First-principles data

At the r2SCAN meta-GGA level, Ca3MgTe4 [Cmmm] shows a shear modulus of 27 GPa and a Young's modulus of 66 GPa.